MnNi5Zn4 (P4/mmm) by r2SCAN meta-GGA → average atomic basin volume of manganese from Bader analysis 10.8 Å^3, average atomic basin volume of nickel from Bader analysis 12.3 Å^3, average atomic basin volume of zinc from Bader analysis 11.2 Å^3
K4AmP2S8 (Ibam) by r2SCAN+rVV10 → average atomic basin volume of potassium from Bader analysis 21.3 Å^3, average atomic basin volume of americium from Bader analysis 22.7 Å^3, average atomic basin volume of phosphorus from Bader analysis 10.0 Å^3, average atomic basin volume of sulfur from Bader analysis 31.3 Å^3